Calculated properties

r²SCAN+rVV10 gives Hf on B's site in free-standing monolayer h-BN (remark: depends on the cell's size; the electrons may not be bound; such values missed their lab check) a (0/-1) defect level above the top of the valence band of 5.12 eV and a CTL (0/-1) w.r.t. vacuum of -0.92 eV. HISS gives Sn$_{Zn}$ in zinc-blende ZnSe (net spin 1 μB at charge +1 and 0 μB at charge 0) (remark: this method missed its lab check) a (+1/0) defect level above the top of the valence band of 1.75 eV and a (+1/0) defect level below the bottom of the conduction band of 1.12 eV. G0W0 from r²SCAN + r²SCAN relaxation energies gives Au on Sc's site in ScAl7N8 in Cm (an ordered alloy) (remark: spin-orbit coupling matters here, and is left out; less sure for a partly filled d or f shell; the host's gap may be too narrow; not converged with the cell's size; not checked against measurements) a (-1/-2) defect level above the top of the valence band of 3.12 eV. r²SCAN+rVV10 on r²SCAN geometries gives an extra W atom in amorphous GeS2 (mean over cells' lowest sites) (remark: not checked against measurements; a learned potential made the glass; the guest binds to a flaw of the glass in some cells) a (+2/0) defect level above the top of the valence band of 0.08 eV.